Calculated properties

clean Pt(111), one impact of a neutral 4 eV Xe atom, θ_i = 45° from the normal, impact parameters b_1 = 0.89 Å and b_2 = 1.11 Å (both top-layer Pt), T_s = 0 K; RPBE molecular dynamics (remark: not checked against measurements; one trajectory, not a mean); Xe projectile depth at deepest penetration (from the topmost host atom, positive downward): -2.15 Å; E_recoil,max (slab atoms): 0.62 eV